monoclinic indium gallium zinc oxide (InGaZnO$_4$) (P2/m), V$_\text{O}$–H$_\text{i}$ complex, Ga and Zn ordered in rows, charge +1, Cs symmetry, local vibrational mode: the highest of 3, mainly a stretch of Ga-H by PBEsol at r²SCAN's lattice → harmonic wavenumber (84-site cell, one k-point) 1076 cm-1
monoclinic ordered Hf$_{0.5}$Zr$_{0.5}$O$_2$ (Pc), Si$_\text{Hf}$–V$_\text{Zr}$ complex, polar orthorhombic phase, Hf and Zr in alternate (001) planes, charge -4, C1 symmetry, local vibrational mode: the highest of 4, mainly a stretch of O-Si by PBEsol at r²SCAN's lattice (remark: its lab check passed, but had no case like this) → harmonic wavenumber 1025 cm-1
(0001) surface of β-Si$_3$N$_4$ bearing 6.0 NH$_2$ and 6.0 NH per square nanometer, band of the antisymmetric N-H stretch of weakly hydrogen-bonded NH2 bonded to Si (4 modes per cell) at the reacting site before the step N-H* + Hf(MeCp)2Me(OMe) → N-Hf(MeCp)2(OMe)* + CH4, in-plane cell area of 1.5 nm² by rev-vdW-DF2 (remark: such values missed their lab check in r2SCAN+rVV10) → harmonic wavenumber (intensity-weighted mean) 3491 cm-1
hydroxylated monoclinic HfO2(-111), with 2.3 terminal OH and 2.3 bridging OH per nm², band of the bend of OH bonded to two Hf (the highest in wavenumber of 4 such; one mode per cell) at the reacting site after the step O-H* + SiMe3(NMe2) → O-SiMe3* + HNMe2, 1.3 nm² cell by rev-vdW-DF2 (remark: such values missed their lab check in r2SCAN+rVV10; the product may have lower forms) → harmonic wavenumber 1049 cm-1
elemental silicon (Si), C$_\text{i}$–C$_\text{i}$ complex, charge -1, C2h symmetry, local vibrational mode: the 2nd highest of 5, shared by the defect's C and C by r2SCAN → harmonic wavenumber 1060 cm-1, harmonic wavenumber (64-site cell, one k-point) 1078 cm-1, harmonic wavenumber (¹³C in place of ¹²C at both of the defect's C) 1026 cm-1, harmonic wavenumber (³⁰Si in place of ²⁸Si at a Si 1.78 Å from the defect's C) 1058 cm-1
α-quartz silicon(IV) oxide (P3$_2$21), N$_\text{O}$–P$_\text{Si}$ complex, charge 0, C1 symmetry, local vibrational mode: the 2nd highest of 3, mostly of atoms other than the defect's N and P, in a phonon gap by PBEsol at r²SCAN's lattice (remark: its lab check passed, but had no case like this) → harmonic wavenumber 995 cm-1
hydroxylated α-Al$_2$O$_3$(0001) with a bridging OH density of 15.3 nm⁻², gain peak (mostly the O-H stretch of hydrogen-bonded OH bonded to two Al and Mo; the lower in wavenumber of 2 such) in the infrared difference spectrum (after less before, reacting groups only, field normal to the surface, 20 cm-1 line width) of the step O-H* + MoOCl4 → O-MoOCl3* + HCl, in-plane cell area of 1.4 nm² by r²SCAN+rVV10 (remark: such values missed their lab check in r2SCAN+rVV10; the product may have lower forms) → harmonic wavenumber 3439 cm-1
beta-gallium sesquioxide (C2/m), N$_\text{O}$–H$_\text{i}$ complex, charge 0, at a 3-fold site of O, Cs symmetry, local vibrational mode: the 3rd highest of 3, a bend or wag of H across its bond to N by r2SCAN → harmonic wavenumber 1194 cm-1, harmonic wavenumber (D in place of the defect's H) 891 cm-1, harmonic wavenumber (¹⁵N in place of ¹⁴N at the defect's N) 1192 cm-1
wurtzite GaN (P63mc), Sc on Ga's site next to interstitial H, charge -1, Cs symmetry, local vibrational mode: the 3rd highest of 4 by RPBE at r²SCAN's lattice → harmonic wavenumber 1169 cm-1
monoclinic zirconium(IV) oxide (P2$_1$/c), Sc$_\text{Zr}$–H$_\text{i}$ complex, charge 0, C1 symmetry, local vibrational mode: the highest of 3, mainly a stretch of O-H by PBEsol at r²SCAN's lattice (remark: rough, as the stretch pulls hard on its neighbours) → harmonic wavenumber 3103 cm-1
(NH$_2$ + H)/AlN(10$\bar{1}$0) at full coverage (one NH$_2$ atop each surface Al, one H atop each surface N), band of the skeletal bend at N bonded to two C and Hf (mixed with the rock of CH3 bonded to C; antisymmetric Hf-N stretch of N bonded to two C and Hf; one mode per cell) at the reacting site after the step N-H* + Hf(NEtMe)4 → N-Hf(NEtMe)3* + HNEtMe, in-plane cell area of 0.9 nm² by rev-vdW-DF2 (remark: the product may have lower forms) → harmonic wavenumber 539 cm-1
sinoite (disilicon dinitride oxide), P$_\text{Si}$–H$_\text{i}$ complex, charge 0, C1 symmetry, local vibrational mode: the 3rd highest of 4, a bend or wag of H across its bond to P by PBEsol at r²SCAN's lattice (remark: may lie within the host's longitudinal optical band) → harmonic wavenumber 1216 cm-1
bare Ru(0001) surface, band of the in-plane vibration of H bonded to three Ru (4 modes per cell) at the reacting site after the step H2 → H* + H* (H2 dissociates at a bond to H), in-plane cell area of 1.0 nm² by r²SCAN+rVV10 (remark: such values missed their lab check in r2SCAN+rVV10; the product may have lower forms) → harmonic wavenumber (intensity-weighted mean) 809 cm-1, harmonic wavenumber with D in place of H 572 cm-1
gaseous SbFCl⁺, singlet, cation of: chlorofluoroantimony by ωB97X-D3(BJ) → harmonic wavenumber (mode 1 of 3 in ascending order) 196 cm-1, harmonic wavenumber (mode 2 of 3 in ascending order) 469 cm-1, harmonic wavenumber (mode 3 of 3 in ascending order) 722 cm-1
gaseous SbS2⁻, singlet, anion of: antimony disulfide by ωB97X-D3(BJ) → harmonic wavenumber (mode 1 of 3 in ascending order) 161 cm-1, harmonic wavenumber (mode 2 of 3 in ascending order) 464 cm-1, harmonic wavenumber (mode 3 of 3 in ascending order) 467 cm-1
hexagonal lanthanum sesquioxide (P$\bar{3}$m1), N$_\text{O}$–H$_\text{i}$ complex, charge 0, at a 6-fold site of O, C3v symmetry, local vibrational mode: the highest of 2, mainly a stretch of N-H by PBEsol at r²SCAN's lattice → harmonic wavenumber 3262 cm-1
gaseous COCl2⁻, doublet, anion of: carbonyl chloride by ωB97X-D3(BJ) → harmonic wavenumber (mode 1 of 6 in ascending order) 64 cm-1, harmonic wavenumber (mode 2 of 6 in ascending order) 177 cm-1, harmonic wavenumber (mode 3 of 6 in ascending order) 236 cm-1, harmonic wavenumber (mode 4 of 6 in ascending order) 386 cm-1, harmonic wavenumber (mode 5 of 6 in ascending order) 509 cm-1, harmonic wavenumber (mode 6 of 6 in ascending order) 1952 cm-1
gaseous AlHF⁻, singlet, anion of: fluorohydridoaluminium by ωB97X-D3(BJ) → harmonic wavenumber (mode 1 of 3 in ascending order) 636 cm-1, harmonic wavenumber (mode 2 of 3 in ascending order) 663 cm-1, harmonic wavenumber (mode 3 of 3 in ascending order) 1380 cm-1
gaseous ReO2H⁺, doublet, cation of: hydridodioxorhenium by ωB97X-D3(BJ) → harmonic wavenumber (mode 1 of 6 in ascending order) 369 cm-1, harmonic wavenumber (mode 2 of 6 in ascending order) 541 cm-1, harmonic wavenumber (mode 3 of 6 in ascending order) 736 cm-1, harmonic wavenumber (mode 4 of 6 in ascending order) 1088 cm-1, harmonic wavenumber (mode 5 of 6 in ascending order) 1163 cm-1, harmonic wavenumber (mode 6 of 6 in ascending order) 2210 cm-1
clean 2×1-reconstructed Ge(001) surface, band of the Si-H stretch of SiH3 bonded to Si (the higher in wavenumber of 2 such; one mode per cell) at the reacting site after the step Si2H6(g) → Si2H5* + H* (at neighbouring atoms of two dimers in one row (bare Ge and bare Ge)), in-plane cell area of 2.6 nm² by r²SCAN+rVV10 (remark: the product may have lower forms) → harmonic wavenumber 2198 cm-1, anharmonic wavenumber (Morse estimate) 2120 cm-1, harmonic wavenumber with D in place of H 1578 cm-1